Compound & Space group & Case & Method & Result \\
\hline
As4 Ga4 S1 Zn1 & Imm2 & - & r2SCAN & ρ$_{calc}$ 5.07 g/cm³; E$_{hull}$ (compound itself excluded from the hull) 33 meV/atom; cohesive energy 3.25 eV atom⁻¹ \\
Ag2 Li4 Te3 & P$\bar{3}$m1 & - & r²SCAN+D4 & ρ$_{calc}$ 4.96 g/cm³; E$_{hull}$ (compound itself excluded from the hull) 15 meV/atom \\
La2SnTe7 & Cmmm & - & PBEsol & e-ph-limited resistivity at room temperature, minimised over current direction 26.36 μΩ cm; resistivity anisotropy ρ$_{max}$/ρ$_{min}$ 52.30; electron-phonon resistivity at 77 K in the Ziman approximation 8.62 μΩ cm; temperature coefficient of the phonon-limited resistivity at room temperature 0.341 % per K; Drude relaxation time at room temperature 4.7 fs; ħω_p (PBEsol) 5.14 eV \\
CsCu3O2 & P-3m1 & temperature: 300 & r²SCAN+U & largest eigenvalue of κ$_{lat}$ (r2SCAN+U, phonon BTE, T = 300 K) 1.65 W/(m K); average lattice thermal conductivity of the isotopically pure crystal at room temperature (BTE, r2SCAN+U) 1.28 W/(m K); four-phonon scattering fraction for heat-carrying modes at room temperature from the Boltzmann transport equation with r2SCAN+U 19.1 %; phonon mean free path at 50% cumulative lattice thermal conductivity at room temperature (BTE, r2SCAN+U) 3.2 nm; κ$_{ph}$,a (300 K, r2SCAN+U BTE) 1.65 W/(m K); b-axis κ$_L$ at room temperature from the phonon BTE with r2SCAN+U 1.65 W/(m K) \\
Hf6 N15 Sc8 Zn1 & C2/m & - & PBEsol & ρ$_{calc}$ 8.45 g/cm³; E$_{hull}$ (compound itself excluded from the hull) 21 meV/atom; electronic density of states at the Fermi level N(E$_F$) 0.18 per eV per atom \\
As3 Cu1 K3 Li1 Si1 & P$\bar{6}$ & - & HSE06 & calculated minimum direct energy gap 0.71 eV; calculated E$_g$^SOC 0.64 eV \\
Al1 In1 N2 & Pna2$_1$ & - & r²SCAN+rVV10 & magnetization M 0.00 Bohr magnetons per atom \\
Hf1 Mn1 O3 & R$\bar{3}$ & - & r²SCAN+U & modulus of elasticity in shear 58 GPa; Young's modulus E 156 GPa \\